First-principles data

TiPdCd (space group #129) was studied in DFT (r2SCAN), where its average Bader charge of Ti equals 0.90 e, its average Bader charge of Pd equals -1.01 e and its average Bader charge of Cd equals 0.15 e.